DFT results

Formula; Symmetry; System; Functional; Remark; Result
clean a-Al₂O₃ surface; -; HfCl4 adsorbed, lateral cell area: 1.11 nm²; ωB97M-V//r2SCAN+rVV10; "not checked against measurements; one patch of a glass that a learned potential made"; molecular adsorption energy (negative if bound) -3.14 eV
gaseous WClBr2; -; name: dibromochlorotungsten; ωB97X-D3(BJ); -; "distance between W and Cl 2.246 Å; distance between the central W atom and a coordinating Br atom 2.386 Å; θ(Br–W–Br) 120 degrees; Br–W–Cl angle 120 degrees"
polar Pca2₁ Hf₀.₅Zr₀.₅O₂ containing Sc on 6.25% of cation sites together with compensating O-site vacancies on 1.56% of O sites; -; (111) film, -3% biaxial strain, Hf₁₅Zr₁₅Sc₂O₆₃ SQS cell, homogeneous polarization switching with polar and spacer layers interchanged; DFT (LDA); "the same calculation in r2SCAN+rVV10 missed its lab check; real films switch at far lower fields"; "intrinsic switching field from the maximum slope of the energy path, forward 11.4 MV/cm; intrinsic coercive field for backward switching, from the steepest slope of the energy path 8.8 MV/cm"
SiO₂ on Si(001); -; Si dangling bond (backed by three Si, a model of the Pb1 centre) with added H near the interface, z = 0.7 Å into Si, with z = 0 at interface 2; DFT-r2SCAN; "one site in one model; a lower structure may be missing; the same calculation in HSE06 missed its lab check"; passivation reaction energy ΔE_r (products minus reactants, H₂ molecules as the atom reservoir, E_F at mid-gap of Si) -1.16 eV
Y in place of Hf paired with a vacancy of O at the head-to-tail 90° domain wall on (011) in polar orthorhombic (Pca21) HfO2; -; a twin that exchanges b and c, by the operation (a,c,b), charge +1, defect at (0, 0, 0) and (0.25, -0.25, -0.25) of the non-polar parent's cell, 3-fold O site, one defect per 74 Å² of wall, wall moving with oxygen staying in its cation tetrahedron; PBEsol on r2SCAN+rVV10 geometries; "not checked against measurements; the periodic cell distorts the wall's potential step; the wall slides freely from some places; only estimated from the clean wall's barrier; uncorrected for its images' field, which can attract the wall"; "overall barrier to wall passage through the defect, lower-barrier direction 0.742 eV; overall activation energy for the domain wall to cross the defect, harder direction 0.742 eV"
isolated neutral Y–Os diatomic system; -; lowest-energy state found, with respect to the isolated atoms; scalar-relativistic ωB97M-V; not checked against measurements; "potential energy of interaction with the atoms 0.8 Å apart 617.8 eV; potential energy of interaction with the atoms 0.9 Å apart 371.4 eV; potential energy of interaction with the atoms 1 Å apart 224.4 eV"
polar orthorhombic (Pca21) HfO2 with Gd on 12.5% of the cation sites and Ta on 12.5% of the cation sites; -; stress-free, one quasi-random Hf24Gd4Ta4O64 cell, uniform polarization reversal with oxygen crossing the cation planes, through Pbcm; DFT (LDA); not checked against measurements; "energy barrier to polarisation reversal, ΔE_b 140.8 meV per formula unit; ΔE(reversed − initial), same dopant site occupancy 0.6 meV per formula unit; half the switched polarization along c 67.0 μC cm⁻²"
fluorine substituting for oxygen in amorphous indium gallium zinc oxide (In:Ga:Zn = 3:1:2); -; fourfold O site in the pristine host, with Ga at 1.95 Å and In at 2.08, 2.19 and 2.27 Å; DD-PBE0; "a learned potential made the glass; not checked against measurements; one site in one model"; "O-vacancy filling reaction energy vs. ½F₂ (q_empty = 0, q_filled = +1, E_F at CBM, favorable below zero) -3.00 eV; O-vacancy filling reaction energy vs. ½F₂ (q_empty = +2, q_filled = +1, E_F at CBM, favorable below zero) -5.00 eV"
2H-WSe₂; -; chlorine substituting for selenium (ClSe), 2H, expt. lattice, +1 charge state; DFT-r2SCAN; -; "W Bader charge averaged over 3 atoms located 2.5 Å from the center of the defect 1.11 e; Bader charge of one Se atom 3.2 Å from the defect center -0.52 e; Se Bader charge averaged over 6 atoms located 3.3 Å from the center of the defect -0.53 e; Se Bader charge averaged over 3 atoms located 3.8 Å from the center of the defect -0.55 e; W Bader charge averaged over 2 atoms located 4.1 Å from the center of the defect 1.08 e; Se Bader charge averaged over 4 atoms located 4.6 Å from the center of the defect -0.51 e"
hydroxylated monoclinic HfO₂(1̄11) with 2.3 terminal OH, 2.3 bridging OH and 2.3 H₂O per nm²; -; etch step *Hf + *OH + HCl(g) + H2O(g) → *Hf-Cl + H2O(g) + H2O(g) (HCl turning OH into H2O, with H2O as the proton's relay), lateral cell area of 1.31 nm²; rev-vdW-DF2//r2SCAN+rVV10; not checked against measurements; "coadsorption energy of the two molecules before reaction (negative = bound) -1.21 eV; E_rxn, isolated reactants to isolated products -0.37 eV; reaction energy with products still adsorbed, relative to the separated reactants -1.78 eV; combined desorption energy of the two gas-phase products 1.42 eV"
low-density a-InGaZnO₄ (ρ = 5.53 g/cm³); -; "Ga atom (bonded to 4 O; 3.40 Å from the defect) at interstitial H (charge -1; as H on metal; nearest metals In at 1.8 Å, In at 2.0 Å, In at 3.3 Å, Zn at 3.4 Å and Ga at 3.4 Å)"; HSE06 on r2SCAN geometries; "such values missed their lab check; a learned potential made the glass; usually not the lowest form at this charge"; ⁷¹Ga quadrupolar coupling constant C_Q -24.8 MHz
gaseous GeFCl2⁺; -; singlet, cation of: dichlorofluorogermyl radical; ωB97X-D3(BJ); -; zero-point energy 0.151 eV
gas-phase reaction [SrF2]2 → 2 SrF2; -; -; a collision-limit estimate on ωB97M(2)//PBE0-D3(BJ); not checked against measurements; "log10 of the upper limit to the high-pressure-limit rate constant (s⁻¹) at 200 °C -12.3; log10 of the upper limit to the high-pressure-limit rate constant (s⁻¹) at 300 °C -6.9; log10 of the upper limit to the high-pressure-limit rate constant (s⁻¹) at 400 °C -3.2"
the aqueous cleavage of the Si-O bond of Si(OH)3-OSiH3 (a cluster model of SiO2) by water (helped by F⁻); -; 3 further explicit waters, etchant at 1 mol/L, associative path; LC-ωPBE-D3(BJ)/SMD//B3LYP-D4; "this method missed its lab check; the change with temperature is unreliable"; log₁₀(k_TST/s⁻¹) per bond (80 °C, [etchant] = 1 M) 0.1
amorphous mixed oxide of indium, gallium and zinc in the atomic proportions 1:3:2; -; "O atom (bonded to 2 In and 2 Zn; 2.86 Å from the defect) at an O vacancy holding one H (charge -1; as H on metal; the missing O was bonded to 1 In, 1 Ga and 1 Zn; nearest metals Zn at 1.8 Å, In at 2.3 Å, Ga at 2.8 Å, Zn at 3.2 Å and Ga at 3.5 Å)"; DFT-r2SCAN; "such values missed their lab check; a learned potential made the glass; metals trap two of the electrons, and in HSE06 such forms are almost never as stable as charge +1; includes a lasting rearrangement of the glass"; "¹⁷O QCC (C_Q) 3.32 MHz; η_Q 0.55"
amorphous hydrogenated silicon nitride (SiN:H) with 20 atomic percent hydrogen (simulation cell Si₄₄N₆₂H₂₆); -; reaction Si-H + H2O → Si-OH + H2 of one molecule with one Si-H bond, at one typical bond of length 1.48 Å, where the Si under attack is bound to H at 1.48 Å and three N at 1.73, 1.74 and 1.81 Å, and the departing H to 1 Si; rev-vdW-DF2 on r2SCAN+rVV10 geometries; "barely checked against measurements; the glass is a bond-switching model; probably about 0.2 eV too low, to judge by coupled cluster on molecules"; "energy of the transition state with respect to the separated reactants (free molecule and glass) 1.73 eV; reaction barrier measured from the molecule's most stable state beside the bond 2.28 eV"
the reaction Ir(C2H4)2Cp(g) + 5/2 HCHO(g) → Ir(s) + 9/2 C2H4(g) + 5/2 CO(g); -; -; CCSD(T) with measured sublimation enthalpies; -; reaction enthalpy at 298 K 0.16 eV
rutile TiO2 with 2 Y for Ti and 1 O vacancy in 8 formula units; -; lowest arrangement found, (101) film clamped to the lattice of IrO2, space group P1, the ideal rutile cell's axes, single domain at 0 K and fixed strain; r2SCAN+rVV10 with PBEsol's Born charges and ε∞; "this method missed its lab check; the rutile cell is partly reconstructed; the cell is polar, so this may be a frozen ferroelectric's response; r2SCAN+rVV10 missed a lab check of how strain shifts anatase's soft mode; undoped rutile TiO2 comes out much too soft"; "induced polarization along the film normal at E = 1 MV/cm (softer bias polarity) 4.01 μC cm⁻²; out-of-plane W_st at 1 MV/cm (softer field polarity) 2.00 J/cm³"
amorphous gallium zinc oxide with an atomic Ga:Zn ratio of 1:2; -; "H atom (neighbours Zn at 1.60 Å (which has 3 O), Zn at 1.64 Å (2 O); nearest O at 2.41 and 2.91 Å) at interstitial H (charge -1; as H on metal; nearest metals Zn at 1.6 Å, Zn at 1.6 Å, Zn at 2.6 Å, Zn at 2.8 Å and Zn at 3.5 Å)"; DFT-r2SCAN; "such values missed their lab check, which had only other elements; a learned potential made the glass; usually not the lowest form at this charge; includes a lasting rearrangement of the glass"; "²H quadrupole coupling C_Q (eQV_zz/h) 0.057 MHz; η_Q 0.88"
rupture of the Si–N linkage of Si(NH₂)₃–NHSi(NH₂)₃ (a molecular model of silicon nitride) on reaction with the F⁻ ion in water; -; with 3 extra explicit water molecules and 1 M etchant, via an associative route; PBE0-D3(BJ)/SMD//B3LYP-D4; this method missed its lab check; Gibbs free energy of the product complex relative to the separated reactants at 25 °C 40.8 kJ/mol
MgAl₂O₄ spinel; Fd3̄m, no. 227; molybdenum substituting for aluminum (MoAl); DD-RSH-CAM; "less sure for a partly filled d or f shell; a charge may not be stable; the host's gap may be too wide"; "E(−/2−) - E_VBM 8.99 eV; E_CBM - E(−/2−) 0.24 eV"
As DB (backed by 2 Ga) near the Al₂O₃/GaAs(001) interface (As-terminated GaAs); -; 0.7 Å into the GaAs from interface 1, the upper As-terminated (001) face of GaAs against Al2O3, total charge 0, reaction: among the atoms of As• + H2O, a step that breaks O-H and forms As-H and Al-O; DFT-r2SCAN; "one path at one site in one model; a more direct path may be much lower; not checked against measurements"; saddle-point energy relative to the neutral dangling bond and H₂O at infinite separation -0.45 eV
ring-opening step cyclo[CCH(O)CH₂CH₂CCHCH₂CH]* -> CCHCH₂CHCCH₂CH₂CHO* on the Ru(0001) surface; -; -; optB88-vdW//rev-vdW-DF2; not checked against measurements; Δ_rE for separately adsorbed species -0.46 eV
wurtzite GaN with Li on 12.5% of the cation sites and Hf on 25% of the cation sites; -; stress-free, one quasi-random Ga30Hf12Li6N48 cell; r2SCAN+rVV10; -; "mean Bader net atomic charge on gallium 1.65 e; mean Bader net atomic charge on lithium 0.88 e; mean Bader net atomic charge on hafnium 2.33 e; mean Bader net atomic charge on nitrogen -1.72 e"